compound & symmetry & case & functional & V/N [Å3/atom] \\
\hline
Cs$_2$SnBr$_3$I$_3$ & R3m & biaxial ε$_∥$ = +2%, (11$\bar{2}$0) plane & r2SCAN & 43.3 \\